First-principles data

HSE06 hybrid DFT gives Be on Al's site next to Hf on Al's site in wurtzite AlN (space group P63mc) (in its lowest form at each charge) (remark: not checked against measurements) a V_rel (q = 0) of 3.0 Å^3, a slope of the defect formation energy versus biaxial strain in the (001) plane (tensile positive) for charge state 0 of -140 meV/%, a strain sensitivity of the defect formation energy under [100] uniaxial tensile stress, signed minimum over orientations (q = 0) of -51 meV/% and a highest slope of formation energy vs. tensile strain among defect orientations, uniaxial stress along [100], charge 0 of -48 meV/%.